Simulation summary

Mg4Pt3Au (R-3m, #166) | r2SCAN | states at the Fermi level per eV per atom of its element (Pt 5d) 0.26 | states at the Fermi level per eV per atom of its element (Au 5d) 0.076